| Crystal | Space group | Case | Theory | Result |
|---|---|---|---|---|
| HfInRhRu | F-43m | - | HSE06 | calculated bandgap energy 0.00 eV |
| AuIn | P6_3/mmc | - | SevenNet-0 (machine-learned potential) | V/N 23.5 Å³/atom |
| Ga2SSeTe2Zn | P1 | -1.6% isotropic strain within the (100) plane | r²SCAN | static k value 10.7 |
| ordered Ga0.75Al0.25As | Amm2 | - | PBEsol | V/N 22.7 Å³/atom |